1. SrPb(TeO3)2 (space group Pm): rev-vdW-DF2 mass density 6.38 g cm⁻³, energy relative to competing phases 34 meV per atom
2. Hf6CoIn2 (space group P-62m, No. 189): PBEsol with the coupling to phonons Sommerfeld coefficient 55.66 mJ/(mol K²)